Calculations on the (0001) surface of TaNbInC in P63/mmc, hexagonal with r2SCAN yield a surface energy σ of 0.9 J/m².
Calculations on the (001) surface of MgSnO2(OH)2 in Pm, monoclinic with r²SCAN+rVV10 (remark: may be polar) yield a surface energy σ of 1.2 J/m².
Calculations on the (100) surface of Mg11Zn4TiS16 in I-42m, tetragonal with r2SCAN yield a surface energy σ of 0.9 J/m².
Calculations on the (011) surface of Ba2InBi2F in P212121, orthorhombic with r²SCAN+rVV10 yield a surface energy σ of 0.6 J/m².
Calculations on the (001) surface of Ba6Mg7F26 in Immm, orthorhombic with r²SCAN+rVV10 yield a surface energy σ of 0.8 J/m².
Calculations on the (110) surface of BaAg2GeS4 in Ama2, orthorhombic with r²SCAN+rVV10 yield a surface energy σ of 0.7 J/m².
With r²SCAN+rVV10, we obtain for the (0001) surface of Ti16N17 in P-6m2 a surface energy σ of 0.2 J/m².
With r2SCAN, we obtain for the (001) surface of Ca3Hf7C5O3N2 in P4/mmm, tetragonal a surface energy σ of 0.6 J/m².
With r²SCAN+rVV10, we obtain for the (321) surface of La4Si3 in I-43d a surface energy σ of 1.2 J/m².
With r²SCAN+rVV10, we obtain for the (110) surface of HfZr2N3 in I4/mmm, tetragonal a surface energy σ of 1.9 J/m².
With r2SCAN, we obtain for the (11-20) surface of CoNiSi4 in R-3m, rhombohedral (no spin) a surface energy σ of 1.7 J/m².
With r2SCAN, we obtain for the (11-24) surface of CsTi2TaS6 in P63/mcm, hexagonal a surface energy σ of 0.3 J/m².
Calculations on the (1-10) surface of Mg9In14GeS32 in P1 with r2SCAN yield a surface energy σ of 0.5 J/m².
Calculations on the (20-1) surface of LaReO4(CO3) in P21, monoclinic with r²SCAN+rVV10 yield a surface energy σ of 0.5 J/m².
With r²SCAN+U+rVV10, we obtain for the (001) surface of NaNi2AlO6 in P2/m, monoclinic (no spin) (remark: may be polar) a surface energy σ of 0.5 J/m².
With r2SCAN, we obtain for the (14-50) surface of Ge2SiN4 in R-3, rhombohedral a surface energy σ of 2.2 J/m².
Calculations on the (150) surface of Sc3ON2 in Immm, orthorhombic with r2SCAN yield a surface energy σ of 1.7 J/m².
Calculations on the (100) surface of orthorhombic LaFeO3 in Pnma with r²SCAN+U+rVV10 yield a surface energy σ of 1.4 J/m².
With r2SCAN, we obtain for the (01-11) surface of Zr2Pt2N in P-3m1 a surface energy σ of 1.5 J/m².
With r2SCAN, we obtain for the (001) surface of LiCuGa2O4 in Pc a surface energy σ of 1.2 J/m².
With r2SCAN, we obtain for the (001) surface of BaCa2Os4Si4 in I4mm, tetragonal a surface energy σ of 0.2 J/m².
Calculations on the (100) surface of Y5Hf3N8 in P4/mmm, tetragonal with r2SCAN yield a surface energy σ of 1.2 J/m².
Calculations on the (11-2) surface of Cs2NaYBr6 in P21/c, monoclinic with r2SCAN yield a surface energy σ of 0.2 J/m².
Calculations on the (0001) surface of Zr7N8 in R-3m, rhombohedral with r2SCAN yield a surface energy σ of 0.5 J/m².
Calculations on the (010) surface of Li10Lu10O19 in P2, monoclinic with r2SCAN yield a surface energy σ of 0.8 J/m².
Calculations on the (110) surface of In4SbAsP2 in Pc with r²SCAN+rVV10 yield a surface energy σ of 0.6 J/m².
With r2SCAN, we obtain for the (331) surface of CaPdCu4 in F-43m, cubic a surface energy σ of 1.4 J/m².
With r2SCAN, we obtain for the (010) surface of Sr2Ni2GeP in Aem2, orthorhombic (no spin) a surface energy σ of 0.7 J/m².
Calculations on the (100) surface of rock-salt ScP in Fm-3m with r2SCAN yield a surface energy σ of 0.8 J/m².
Calculations on the (110) surface of Cu6AgAu5 in C2/m, monoclinic with r2SCAN yield a surface energy σ of 1.2 J/m².
Calculations on the (100) surface of Cs2GeCl4 in Pnma, orthorhombic with r²SCAN+rVV10 yield a surface energy σ of 0.2 J/m².
With r2SCAN, we obtain for the (011) surface of Ti3Sb in Cmme, orthorhombic a surface energy σ of 1.4 J/m².